Calculations on a CrTaC2(11-20) slab [P-6m2] (3.6-Å-thick slab) with DFT-PBE (remark: doubtful) yield a surface energy of 2.0 J/m².
With DFT-PBE, we obtain for an ordered PtGe0.5Si0.5(010) slab [Pmc2_1] (17.9-Å-thick slab) (remark: doubtful: it includes the strain energy of another functional's geometry) a surface energy of 1.6 J/m².